Calculated properties

Co5Ga in Cmmm, orthorhombic / GGA-PBEsol (remark: without LO-TO splitting) / ω_max(Γ) 274 1/cm
Al4CuIr3 in P4/mmm, tetragonal, at the lattice parameters of Co3CuAl4 / GGA-PBEsol (remark: without LO-TO splitting) / ω_max(Γ) 517 1/cm
MgGeP2O8 in C2/m / GGA-PBEsol (remark: without LO-TO splitting) / ω_max(Γ) 1221 1/cm
CuAl in P6/mmm / PET-OMat-S (machine-learned potential) (remark: without LO-TO splitting) / ω_max(Γ) 354 1/cm
D022 Al3Ti / GGA-PBEsol (remark: without LO-TO splitting) / ω_max(Γ) 349 1/cm
SmIrPt in Imma, on the lattice of LaIrPt / SevenNet-l3i5 (machine-learned potential) (remark: without LO-TO splitting) / ω_max(Γ) 184 1/cm
AsCu3 in Pm-3m, at 3 GPa / DFT-LDA (remark: without LO-TO splitting) / ω_max(Γ) 222 1/cm
HfZn2Zr in P4/mmm, tetragonal / HISS (remark: without LO-TO splitting) / ω_max(Γ) 196 1/cm
IrNb in P4/mmm, tetragonal / HSE12s (remark: without LO-TO splitting) / ω_max(Γ) 213 1/cm
AlNb4Ru3 in P4/mmm, tetragonal / PET-OMAD-S (machine-learned potential) (remark: without LO-TO splitting) / ω_max(Γ) 290 1/cm
Ga5In2N6Sb in R3m, rhombohedral / PET-OMAD-S (machine-learned potential) (remark: without LO-TO splitting) / ω_max(Γ) 701 1/cm
alpha-BeO / PET-OMAD-S+D3(BJ) (machine-learned potential) (remark: without LO-TO splitting) / ω_max(Γ) 876 1/cm [experimental value: highest zone-centre phonon 1097 cm⁻¹ (bromellite, Raman)]
AlNbO4 in Pnc2, +2.4% uniaxial strain along [100] / revPBE0 (remark: without LO-TO splitting) / ω_max(Γ) 882 1/cm
PtRuSc2 in P4/mmm, tetragonal / SOGGA (remark: without LO-TO splitting) / ω_max(Γ) 339 1/cm
Cu2Se4ZnZr in I-42m, tetragonal, shear strain of +1.5% between the [001] and [100] directions / GGA-PBEsol (remark: without LO-TO splitting) / ω_max(Γ) 262 1/cm
O8SiSn2Zr in Cmm2, orthorhombic / GGA-PBEsol (remark: without LO-TO splitting) / ω_max(Γ) 795 1/cm